DFT results

Formula	Symmetry	System	Method	Remark	Result
Ta2N (tantalum nitride)	P-3m1	free-standing [2-1-10] NW (diameter 0.47 nm), periodic Ta2N2 cell of 4 atoms, current parallel to the wire, at 300 K	PBEsol on rescaled r²SCAN geometries	not checked against measurements	conductance in the ballistic limit (Fermi energy shifted by -0.2 eV) 1.99 G₀; conductance in the ballistic limit (Fermi energy shifted by -0.1 eV) 1.95 G₀; conductance in the ballistic limit (Fermi energy shifted by +0.1 eV) 1.25 G₀; conductance in the ballistic limit (Fermi energy shifted by +0.2 eV) 1.95 G₀
Pt2Si (platinum silicide)	I4/mmm	free-standing [100] NW (diameter 1.09 nm), periodic Pt16Si8 cell of 24 atoms, current parallel to the wire, at 300 K	DFT (r2SCAN)	not checked against measurements	Sharvin conductance 8.02 G₀; G_ballistic/A 0.660 ×10¹⁵ S/m²; ballistic conductance per area normalized to the bulk value 1.33; relative conductivity σ/σ_bulk (constant-τ approximation, same τ for both) 0.664
Os-Al compound OsAl	Pm-3m	free-standing [100] NW (diameter 1.17 nm), periodic Al12Os12 cell of 24 atoms, current parallel to the wire, at 300 K	RPBE on rescaled r²SCAN geometries	not checked against measurements; functionals differ widely on its moments	conductance in the ballistic limit (Fermi energy shifted by -0.2 eV) 14.7 G₀; conductance in the ballistic limit (Fermi energy shifted by -0.1 eV) 12.8 G₀; conductance in the ballistic limit (Fermi energy shifted by +0.1 eV) 12.1 G₀; conductance in the ballistic limit (Fermi energy shifted by +0.2 eV) 11.5 G₀
Au-Al compound AuAl2	Fm-3m	free-standing [110] NW (diameter 1.16 nm), periodic Al16Au9 cell of 25 atoms, current parallel to the wire, at 300 K	RPBE on rescaled r²SCAN geometries	not checked against measurements	Sharvin conductance 8.70 G₀; G_ballistic/A 0.616 ×10¹⁵ S/m²; ballistic conductance per area normalized to the bulk value 0.882; relative conductivity σ/σ_bulk (constant-τ approximation, same τ for both) 0.596
PdSi (palladium silicide)	Pnma	free-standing [100] NW (diameter 0.97 nm), periodic Pd14Si14 cell of 28 atoms, current parallel to the wire, at 300 K	PBEsol on rescaled r²SCAN geometries	not checked against measurements; partly reconstructed from the ideal cut	Sharvin conductance 3.08 G₀; G_ballistic/A 0.326 ×10¹⁵ S/m²; ballistic conductance per area normalized to the bulk value 0.539; relative conductivity σ/σ_bulk (constant-τ approximation, same τ for both) 0.383
Mo-Al compound Mo3Al	Pm-3n	free-standing [100] NW (diameter 0.97 nm), periodic Al6Mo18 cell of 24 atoms, current parallel to the wire, at 300 K	PBEsol on rescaled r²SCAN geometries	not checked against measurements; functionals differ widely on its moments	Sharvin conductance 6.22 G₀; G_ballistic/A 0.664 ×10¹⁵ S/m²; ballistic conductance per area normalized to the bulk value 1.19; relative conductivity σ/σ_bulk (constant-τ approximation, same τ for both) 0.809; G↑/(G↑ + G↓) in the ballistic limit (↑ = majority spin) 58 %
Al-Ti compound Al3Ti	I4/mmm	free-standing [100] NW (diameter 0.46 nm), Al3Ti-type (D022), 4 atoms per axial period, composition Al3Ti, 300 K, transport along the wire	PBEsol on rescaled r²SCAN geometries	not checked against measurements; functionals differ widely on its moments; very sensitive to the Fermi level	conductance in the ballistic limit (Fermi energy shifted by -0.2 eV) 3.93 G₀; conductance in the ballistic limit (Fermi energy shifted by +0.1 eV) 1.96 G₀; conductance in the ballistic limit (Fermi energy shifted by +0.2 eV) 1.15 G₀